DFT results

ZrTi2Pd4Sb4 (space group #121) / PET-MAD-S 1.6 (machine-learned potential) / GH 34.49 GPa / Hill-averaged Young's modulus 92.76 GPa / elastic stiffness constant C11 130.4 GPa / elastic stiffness constant C12 86.58 GPa / elastic stiffness constant C13 84.17 GPa / elastic stiffness constant C33 126.2 GPa
ordered Mg3Si1.5Ge0.5 (space group #38) / PET-OMAD-S (machine-learned potential) / GH 26.95 GPa / Hill-averaged Young's modulus 69.90 GPa / largest normal-mode wavenumber at the simulation cell's Brillouin-zone center 380.9 1/cm / E_mix (ref. Mg3Si2 and Mg3Ge2, both P4/mbm) 2.068 meV atom⁻¹ / polycrystalline Poisson's ratio ν (Hill average) 0.297 / polycrystalline longitudinal sound velocity 5.958 km s⁻¹